{"compound": "Sn4Ir5Hf", "space_group": "P4/mmm, tetragonal", "method": "PET-OMat-S (machine-learned potential)", "min. optical phonon freq. at Γ (imag. as negative) [cm^-1]": 13.19}
{"compound": "LaSH", "space_group": "P-6m2, hexagonal", "method": "DFT (PBEsol)", "min. optical phonon freq. at Γ (imag. as negative) [cm^-1]": 207.3}
{"compound": "C48H20Cl4", "space_group": "P-1, triclinic", "method": "r2SCAN+D3(BJ)", "min. optical phonon freq. at Γ (imag. as negative) [cm^-1]": 25.20}
{"compound": "AlGa6N3P4", "space_group": "R3m, rhombohedral", "method": "PET-OMat-S (machine-learned potential)", "min. optical phonon freq. at Γ (imag. as negative) [cm^-1]": 46.53}